Computed values

| crystal | space group | system | method | remark | result |
|---|---|---|---|---|---|
| reaction Zr(N(CH3)2)2(Cp)* → Zr(N(CH3)2)2* + (Cp)* on Si-terminated ZrSi2(021) (axes c < a < b) | - | - | r2SCAN+rVV10//rev-vdW-DF2 | the same calculation in rev-vdW-DF2 missed its lab check; the saddle has no imaginary mode on a rigid slab; the barrier may be far too high, as the path may not begin at the reactant's lowest pose; DFT didn't follow the whole path | activation barrier from the adsorbed reactant 1.90 eV |
| interstitial N at the coincidence interface of NiAl(110) with Si-terminated 3C-SiC(111) | - | one solute atom per 1.16 nm², matched at 10:14 surface cells, rotated by 10.9°, SiC strained by 1.4% and -0.6% | PBEsol | the same calculation in r2SCAN missed its lab check; an idealized interface, with no sites tried inside the SiC; includes a transfer of charge that parted faces wouldn't have | Rice-Wang change in the work of separation per solute atom (negative if embrittling) (solute on the SiC fracture surface) -0.40 eV |
| monoclinic HfO2 | P21/c | Ir on Hf's site, charge -3 | r2SCAN | - | Bader charge of O (one atom 2.0 Å from the defect's centre, the lower in value of 2 sorts there) -1.25 e; Bader charge of O (one atom 2.0 Å from the defect's centre, the higher in value of 2 sorts there) -1.18 e; Bader charge of O (mean over 2 atoms 2.1 Å from the defect's centre) -1.23 e; Bader charge of Hf (one atom 2.7 Å from the defect's centre) 2.54 e; Bader charge of Hf (one atom 2.9 Å from the defect's centre) 2.59 e; Bader charge of O (mean over 2 atoms 3.1 Å from the defect's centre, the lower in value of 2 sorts there) -1.29 e |
| amorphous In-Ga-Zn oxide (In:Ga:Zn = 2:2:1) | - | O atom (bonded to 3 In and 1 Ga at 1.95 to 2.48 Å), defect-free, quenched sample 7 | r2SCAN with semicore states | such values missed their lab check; a learned potential made the glass | quadrupole coupling C_Q of ¹⁷O 3.43 MHz |
| TiCpCl3 adsorbed on Al-terminated γ-TiAl(110) | - | - | rev-vdW-DF2 | this method missed its lab check on binding energies | harmonic free energy of adsorption at 10 Pa (200 °C) 0.36 eV; harmonic free energy of adsorption at 10 Pa (300 °C) 0.61 eV; harmonic free energy of adsorption at 10 Pa (400 °C) 0.87 eV |
| ZnInGaO4 | R3m | Hf on Zn's site, ordered model, charge +2 | r2SCAN | - | distance from Hf to O (the 3 nearest O) 1.97 Å; stretching force constant between Hf and O (the 3 nearest O) 16.1 eV/Å²; distance from Hf to O (the 4th nearest O) 1.98 Å; stretching force constant between Hf and O (the 4th nearest O) 14.4 eV/Å²; distance from Hf to O (the 5th nearest O) 2.31 Å; stretching force constant between Hf and O (the 5th nearest O) 1.0 eV/Å² |
| aqueous conversion of [In(H3SiO4)2(H2O)4]⁺ (octahedral, singlet, ligand bound by 2 O, protonated at O ×6) to [In(H3SiO4)2(H2O)5]⁺ (pentagonal bipyramidal, singlet, ligand bound by 2 O, protonated at O ×6) | - | balanced by liquid water; ligand, in any protonation state: silicate | LC-ωPBE-D3(BJ)/SMD//B3LYP-D4 with no outer waters | not checked against measurements | standard Gibbs energy change at 25 °C 29.6 kJ/mol |
| F-bearing a-SiO₂ in a rearranged geometry after 1:2 exchange of O for F at 0.7 O sites/nm² | - | removal of one surface atom as SiF4(g), 1.45 nm² supercell | r2SCAN+rVV10 | not checked against measurements; an upper bound; one patch of a glass that a learned potential made | removal energy (at the easiest site found, with any ligands taken from the surface) 3.93 eV |
| Si(100)-(2×1), with one F on each dimer atom | - | etch step (*Si)2(*SiF)SnF + HF(g) → (*Si)2SnF2 + *SiHF (HF breaking the Sn-Si dimer bond; Sn in place of the reacting Si atom), 1.18 nm² cell | r2SCAN+rVV10 | this method missed its lab check on barriers | activation barrier (from the adsorbed state) 1.15 eV; transition-state energy (relative to the separated reactants) 0.77 eV; reverse barrier 1.45 eV |
| first transition state in the aqueous cleavage of the Si-N bond of Si(NH2)2F-NHSiH3 (a cluster model of silicon nitride) by water | - | 3 further explicit waters, in pure water, associative path; at this point: Si-O forms | ωB97M-V/SMD//B3LYP-D4 | - | Si-N Wiberg bond order (bond to the leaving group) 0.77; intrinsic atomic orbital charge on the central Si 1.83 e; intrinsic atomic orbital charge on the leaving N -1.19 e; Si-O Wiberg bond order (forming bond) 0.17 |
| clean GaN(101̄0) with one In atom substituted at the nearest same-type surface site not bonded to the reaction site | - | reaction NH3(g) → NH2* + H* (dissociative adsorption; NH2 goes to the Ga atom and H to the N atom) at two bonded surface atoms (bare Ga and bare N), 1.32 nm² supercell | ωB97M-V//r2SCAN+rVV10 | r2SCAN+rVV10 missed its lab check on barriers | transition-state energy (relative to the separated reactants) -0.64 eV; reverse barrier 2.04 eV |
| dissociative attachment of a free electron to an isolated IrF molecule producing Ir and F⁻ | - | - | ωB97M-V//ωB97X-D3(BJ) | not checked against measurements; includes a large, rough spin-orbit shift | thermochemical threshold energy at 0 K 0.84 eV |
| the reaction Ru(C6H6)* → Ru(cyclo[CCHCHCHCHCH])* + H* on Ru(0001) | - | - | harmonic transition-state theory on r2SCAN+rVV10//rev-vdW-DF2 | the same calculation in rev-vdW-DF2 missed its lab check on barriers | log10 of the forward rate constant in s⁻¹ (200 °C) 1.7; log10 of the forward rate constant in s⁻¹ (300 °C) 3.6; log10 of the forward rate constant in s⁻¹ (400 °C) 4.9; log10 of the backward rate constant in s⁻¹ (300 °C, per site at unit coverages) 0.5 |
| gas-phase dissociative electron attachment e⁻ + PtHMe3 → PtMe3 + H⁻ | - | - | CCSD(T)//ωB97X-D3(BJ) | not checked against measurements | thermochemical threshold energy at 0 K 1.68 eV |
| monoclinic (P21/c) ZrO2 with Ce on 6.25% of the cation sites | - | clamped to the polar phase's (001) plane at -2% biaxial strain, in its own lowest orientation, one quasi-random Zr30Ce2O64 cell | PBEsol | not checked against measurements | computed band gap (counting any defect levels) 2.39 eV |
| 4H-SiC | No. 186 | B substituting for C, 4H polytype, charge +1, spin 1, on the quasi-cubic site of C, about Cs symmetry, nucleus: Si with 3 C at 1.87 to 1.88 Å and 1 B at 2.01 Å, 2.01 Å from the atom with the most spin | DD-PBE0 on HSE06 geometries | the ground state is unsure; the isotropic part lacks core polarization | isotropic ²⁹Si hyperfine coupling a 2.51 MHz; axial ²⁹Si hyperfine coupling b (A∥ = a + 2b) -7.99 MHz |
| AlCl₃ on the bare molybdenum (110) surface | - | molecular adsorption, coverage 0.89 nm⁻² | rev-vdW-DF2 | the same calculation in r2SCAN+rVV10 missed its lab check; counts from the monomer, though the vapour can be largely dimers; at best metastable, as a reacted form is lower in r2SCAN+rVV10 | adsorption energy (negative if bound) -2.54 eV |
| cubic N1 Ti1 | No. 225 | freestanding nanowire (growth direction [110], diameter 0.98 nm), 24-atom Ti₁₂N₁₂ repeat unit | RPBE on rescaled r2SCAN geometries | this method missed its lab check on elements' work functions | work function 4.00 eV |
| rhombohedral BaTiO₃ | No. 160 | In substituting for Ba | HSE06 | a charge may not be stable; the host's gap is unsure; this method missed its lab check | transition level above valence band (+1/0) 2.78 eV; transition level below conduction band (+1/0) 1.51 eV; transition level above valence band (0/-1) 2.87 eV; transition level below conduction band (0/-1) 1.41 eV |
| reconstructed fluorinated monoclinic ZrO₂(1̄11) surface bearing F, after replacement of 0.8 O atoms per nm² with 2 F each | - | 1.33 nm² supercell | HSE06//r2SCAN+rVV10 | a rebuilt layer, which a real surface needn't reach | highest occupied level of the slab's upper half (relative to vacuum) -10.48 eV; lowest unoccupied level of the slab's upper half (relative to vacuum) -4.03 eV |
| intermediate in the aqueous cleavage of the Si-N bond of Si(NH2)2(OH)-N(SiH3)2 (a cluster model of silicon nitride) by OH⁻ | - | 3 further explicit waters, etchant at 1 mol/L, associative path; at this point: adduct | B3LYP-D4/C-PCM | - | Si-N distance (bond to the leaving group) 1.787 Å |
| beta-Si₃N₄ | - | Mn substituting for Si, charge -1, spin 2, about Cs symmetry, nucleus: Si with 4 N at 1.70 to 1.74 Å, 2.99 Å from the atom with the most spin | HSE06 | the isotropic part lacks core polarization | isotropic ²⁹Si hyperfine coupling a -4.69 MHz; axial ²⁹Si hyperfine coupling b (A∥ = a + 2b) -0.79 MHz |
| In-Ga-Zn oxide (amorphous, 3:1:2 metal atomic ratio) | - | O atom (bonded to 2 In and 1 Zn; 3.23 Å from the defect) at interstitial H (charge +1; as a hydroxyl; nearest metals Zn at 2.3 Å, Zn at 2.3 Å, Zn at 2.5 Å, In at 2.6 Å and In at 2.7 Å) | r2SCAN | not checked against measurements; a learned potential made the glass; without the cell's charged background, about 0.2 eV higher per unit of positive charge; with the core hole its sign may differ | initial-state O 1s binding-energy shift (relative to its element's mean in the defect-free film) -0.34 eV; initial-state O 1s binding-energy shift (relative to the same atom without the defect) -0.03 eV |
| clean Cu(111) | - | reaction RuO4 → RuO3* + O* at a full inhibitor layer of (dimethylamino)dimethyl(octyl)silane (bound by SiMe2(nOct)(NMe2) → SiC12H28N* + ½ H2; 1.3 per nm²), less one molecule per cell,, 1.48 nm² supercell, gas pressure 10 Pa | transition-state theory on rev-vdW-DF2//r2SCAN+rVV10 | not checked against measurements; its electronic state is in doubt; the product can fall back, so it assumes a further step that takes 1 s; with estimated vibrations | log10 of the net rate per site in s⁻¹, ignoring competing reactions (150 °C) -5.0; log10 of the net rate per site in s⁻¹, ignoring competing reactions (250 °C) -3.9; log10 of the net rate per site in s⁻¹, ignoring competing reactions (350 °C) -3.2 |
| H in an interstitial site at the Si-terminated 3C-SiC(111)/Si-terminated CoSi₂(111) coincidence boundary | - | one solute per 1.10 nm² of interface, lattice-matched at 9:13 surface cells with a 13.9° twist, mismatch strain of 1.5% and 1.5% taken up by SiC | r2SCAN | not checked against measurements; an idealized interface, with no sites tried inside the SiC | free-surface segregation energy from an interstitial site in bulk CoSi2 (negative if bound) (solute on the CoSi2 fracture surface) -1.49 eV |
| single Mn atom on unsupported 1H-phase WSe₂ monolayer with a W vacancy and three of the Se atoms bonded to it also missing, cut from the upper face | - | landing site when arriving from above | r2SCAN+rVV10 | - | Bader charge of Mn 0.78 e; Hirshfeld moment of Mn 3.55 μB; net spin moment 3 μB; shortest Mn-Se distance 2.41 Å; shortest Mn-W distance 2.85 Å |
| Ru in place of one Pd atom in the top plane of the Pd(100) surface | - | - | rev-vdW-DF2 | magnetic, but relaxed without spin | height of Ru above the clean surface's top atoms -0.23 Å; displacement of Ru from the lattice site 0.23 Å; distance from Ru to the nearest Pd 2.60 Å; Bader charge of Ru 0.29 e; largest displacement of a host atom 0.13 Å |
| gaseous SnH3 | - | name: tin trihydride | ωB97M-V//ωB97X-D3(BJ) | - | Sn 5p share of the orbital emptied by vertical ionization 74 %; H 1s share of the orbital emptied by vertical ionization 12 %; Sn 5s share of the orbital emptied by vertical ionization 11 %; root-mean-square radius of the orbital emptied by vertical ionization 1.7 Å |
| gaseous TaO(NH2)2 | - | name: diamidooxotantalum | ωB97M-V without VV10//ωB97X-D3(BJ) | - | dipole moment 4.32 D |
| anion dissociation (SeO₂F⁻ → SeOF⁻ + O, gas phase) | - | - | ωB97M-V//ωB97X-D3(BJ) | not checked against measurements | dissociation energy at 0 K 5.01 eV |
| (314̄0)-oriented 180° domain wall in BeO with the wurtzite structure | - | IDB* inversion domain boundary, kinks every 3½ unit cells, wall step by motion of these kinks, biaxial strain of -2% normal to the c axis | r2SCAN+rVV10 | - | mean bond length of Be (inside a domain) 1.624 Å; mean bond length of Be (at the wall) 1.617 Å; mean bond length of Be (at the moving wall's transition state) 1.615 Å |
| gas-phase dissociation RhH(chd)⁺ (rearranged) → Rh(chd)⁺ + H | - | chd: 1,3-cyclohexadiene | ωB97M-V//ωB97X-D3(BJ) | not checked against measurements | dissociation energy at 0 K 2.36 eV |